{"compound": "cubic TaPdCu4 intermetallic", "space_group": "F-43m, no. 216", "system": "neutral Cu vacancy, 24-atom supercell", "method": "r²SCAN+SOC", "density of states within about 0.4 eV of the Fermi energy [states/eV per atom]": 0.425}